DFT-r2SCAN gives the neutral point defect V(Sn) in AuSnAs [P1, No. 1] (periodic cell with 36 atoms) a mean outward shift of the defect site's first shell of neighbours of -0.442 Å and a largest shift of a host atom of 1.354 Å.

DFT-r2SCAN gives the neutral point defect V(Cu) (next to 5 Al and 3 Ni) in Pt₂NiCu₂Al₇ [Cm, No. 8] (periodic cell with 36 atoms) a mean outward shift of the defect site's first shell of neighbours of -0.184 Å and a largest shift of a host atom of 0.678 Å.

DFT-r2SCAN gives the neutral point defect V(Sb) (next to 2 Au and 8 Ti) in Ti₁₀AuSb₅ [C2, No. 5] (periodic cell with 32 atoms) a mean outward shift of the defect site's first shell of neighbours of -0.101 Å and a largest shift of a host atom of 0.129 Å.

rVV10 predicts that the neutral point defect V(Ba) in BaPb₂I₆ [R-3m, No. 166] (periodic cell with 36 atoms) has a mean outward shift of the defect site's first shell of neighbours of -0.267 Å and a largest shift of a host atom of 0.268 Å.

DFT-r2SCAN gives the neutral point defect Mg(Zn) (site 1 of 3) in ordered Mg₀.₁₂₅Zn₀.₈₇₅S [P3m1, No. 156] (periodic cell with 32 atoms) a mean outward shift of the defect site's first shell of neighbours of 0.067 Å and a largest shift of a host atom of 0.074 Å.

DFT-r2SCAN predicts that the neutral point defect V(Nb) (16-fold site) in Ta₂Nb₄Si₅ [C2/c, No. 15] (periodic cell with 44 atoms) has a mean outward shift of the defect site's first shell of neighbours of -0.015 Å and a largest shift of a host atom of 0.201 Å.

DFT-r2SCAN predicts that the neutral point defect V(Hf) (site 1 of 3) in ordered Hf₀.₇₅Zr₀.₂₅N [R3m, No. 160] (periodic cell with 32 atoms) has a mean outward shift of the defect site's first shell of neighbours of 0.162 Å and a largest shift of a host atom of 0.211 Å.

DFT-r2SCAN gives the neutral point defect V(Ru) in RuFe₂Ga [F-43m, No. 216] (periodic cell with 32 atoms) a mean outward shift of the defect site's first shell of neighbours of -0.107 Å and a largest shift of a host atom of 0.201 Å.